Crystal  Symmetry  Method  Result
Ir3Ni  P-6m2  PBEsol  density 19.76 g/cm³; avg. NN distance r_NN 2.596 angstrom; lattice constant a 2.696 angstrom; unit-cell edge length c 8.479 angstrom; mean distance between the iridium site and the 12 closest atoms 2.675 angstrom
Ti2Li  I4/mmm  PBEsol  density 3.202 g/cm³; avg. NN distance r_NN 2.731 angstrom; lattice constant a 2.754 angstrom; unit-cell edge length c 14.04 angstrom; mean distance between the lithium site and the 12 closest atoms 3.062 angstrom